Simulation summary

[r2SCAN] LaMgAg2Au4 (R-3m, No. 166): states at the Fermi level per eV per atom of its element (La 5d) = 0.80, states at the Fermi level per eV per atom of its element (La 4f) = 0.12, states at the Fermi level per eV per atom of its element (Ag 4d) = 0.046, states at the Fermi level per eV per atom of its element (Au 5d) = 0.058
[r²SCAN+rVV10] Ba3Pt2Sb4 (C2/m, No. 12): states at the Fermi level per eV per atom of its element (Ba 5d) = 0.18, states at the Fermi level per eV per atom of its element (Pt 5d) = 0.22, states at the Fermi level per eV per atom of its element (Sb 5s) = 0.015, states at the Fermi level per eV per atom of its element (Sb 5p) = 0.30
[r2SCAN] UVN2 (Pnma, No. 62): states at the Fermi level per eV per atom of its element (U 6d) = 0.099, states at the Fermi level per eV per atom of its element (U 5f) = 0.88, states at the Fermi level per eV per atom of its element (V 3d) = 0.38, states at the Fermi level per eV per atom of its element (N 2p) = 0.029
[r2SCAN] RhGe (P2_1/c, No. 14): states at the Fermi level per eV per atom of its element (Rh 4d) = 0.14, states at the Fermi level per eV per atom of its element (Ge 4s) = 0.017, states at the Fermi level per eV per atom of its element (Ge 4p) = 0.053